Ge4TeSe3, 2D slab by DFT-PBE → ΔE_mix vs. isostructural 2D GeSe and 2D GeTe 9.362 meV per atom